Calculated properties

Crystal	Symmetry	System	Method	Remark	Result
ordered SrZr0.5Hf0.5O3	P4/mcc	-	MACE-MPA-0+D3(BJ) (machine-learned potential)	-	ω_max(Γ) of the simulation cell 796.6 1/cm; energy difference ΔE with respect to the I4/m ordered configuration 0.380 meV/atom
CaGa2	P63/mmc	-	SevenNet-l3i5 (machine-learned potential)	-	ω_max(Γ) of the simulation cell 203.9 1/cm
HfZrS3O	Imma	Imm2 order with 36% unlike pairs	MACE-MPA-0 (machine-learned potential)	-	ω_max(Γ) of the simulation cell 459.6 1/cm; energy difference ΔE with respect to the Amm2 ordered configuration 62.14 meV/atom
HfWO5	Pmn21	-	PET-OMat-S (machine-learned potential)	-	ω_max(Γ) of the simulation cell 919.9 1/cm
ordered GaTa0.5Nb0.5N2	P3m1	P3m1 order with 10% unlike pairs	MACE-MPA-0 (machine-learned potential)	-	ω_max(Γ) of the simulation cell 616.1 1/cm; energy measured from that of the P-6m2 ordering with an unlike-pair fraction of 40% 46.70 meV/atom
manganese selenide (MnSe)	R-3m	at 2 GPa	DFT-PBE	-	ω_max(Γ) of the simulation cell 174.0 1/cm; maximum local spin moment 4.121 Bohr magnetons
Sr2ZrSnO6	P4/mbm	-	rigid-ion Morse (force field)	-	ω_max(Γ) of the simulation cell 925.8 1/cm; energy difference ΔE with respect to the I4/m ordered configuration 0.857 meV/atom
Cs4SnTeS3	Cc	-	MACE-MPA-0 (machine-learned potential)	-	ω_max(Γ) of the simulation cell 301.6 1/cm; energy difference ΔE with respect to the R3m ordered configuration -6.783 meV/atom
SnO	Fm-3m	-	SevenNet-0 (machine-learned potential)	-	ω_max(Γ) of the simulation cell 274.4 1/cm
CdCuF4	P4/mmm	-	MACE-MPA-0 (machine-learned potential)	not the ground state	ω_max(Γ) of the simulation cell 401.2 1/cm
SrBeO2	Cmcm	-	MACE-MPA-0 (machine-learned potential)	-	ω_max(Γ) of the simulation cell 894.4 1/cm
BaPbTiSnO6	P42/mmc	-	SevenNet-l3i5+D3(BJ) (machine-learned potential)	-	ω_max(Γ) of the simulation cell 761.8 1/cm; energy difference ΔE with respect to the F-43m ordered configuration 1.695 meV/atom
YGaO3	R-3	R-3 order with 43% unlike pairs	MACE-MPA-0 (machine-learned potential)	-	ω_max(Γ) of the simulation cell 627.5 1/cm; energy measured from that of the R32 ordering with an unlike-pair fraction of 71% 35.67 meV/atom
AsNbO4	Pmn21	-	SevenNet-0+D3(BJ) (machine-learned potential)	-	ω_max(Γ) of the simulation cell 854.5 1/cm
TlGaSeTe	Pm	-	MACE-MPA-0 (machine-learned potential)	-	ω_max(Γ) of the simulation cell 231.9 1/cm; energy difference ΔE with respect to the Fmmm ordered configuration 0.894 meV/atom
LaBiScAlO6	P4/n	-	MACE-MPA-0 (machine-learned potential)	-	ω_max(Γ) of the simulation cell 694.4 1/cm; energy difference ΔE with respect to the I-4 ordered configuration 7.523 meV/atom